[r2SCAN meta-GGA] tetragonal Ca2Pt4Ga3As (P-4m2, No. 115): mean Ca Bader volume = 13.6 Å3, mean Pt Bader volume = 24.6 Å3, mean Ga Bader volume = 14.3 Å3, mean As Bader volume = 18.3 Å3
[r2SCAN meta-GGA] orthorhombic Zr4GaN2 (Cmcm, No. 63): mean Zr Bader volume = 14.8 Å3, mean Ga Bader volume = 24.1 Å3, mean N Bader volume = 13.0 Å3
[r2SCAN+U] monoclinic Cs3FeO3 (P21/c, No. 14): mean Cs Bader volume = 34.1 Å3, mean Fe Bader volume = 10.3 Å3, mean O Bader volume = 18.2 Å3
[r2SCAN meta-GGA] tetragonal MoFeIr6 (P4/mmm, No. 123): mean Mo Bader volume = 11.2 Å3, mean Fe Bader volume = 9.3 Å3, mean Ir Bader volume = 15.4 Å3
[r2SCAN+U+rVV10] hexagonal cesium nickel chloride (P63/mmc, No. 194): mean Cs Bader volume = 35.6 Å3, mean Ni Bader volume = 9.9 Å3, mean Cl Bader volume = 28.0 Å3
[r2SCAN+U] Rb3Zn2CoF9 (P-3m1): mean Rb Bader volume = 21.5 Å3, mean Zn Bader volume = 8.6 Å3, mean Co Bader volume = 9.1 Å3, mean F Bader volume = 13.1 Å3
[r2SCAN+rVV10] monoclinic MgSiF6·6H2O (P21/c, No. 14): mean Mg Bader volume = 4.5 Å3, mean H Bader volume = 1.8 Å3, mean Si Bader volume = 2.3 Å3, mean O Bader volume = 18.9 Å3, mean F Bader volume = 14.7 Å3
[r2SCAN meta-GGA] orthorhombic Ba5V2O4S8 (Cmce, No. 64): mean Ba Bader volume = 26.3 Å3, mean V Bader volume = 8.4 Å3, mean O Bader volume = 15.0 Å3, mean S Bader volume = 31.4 Å3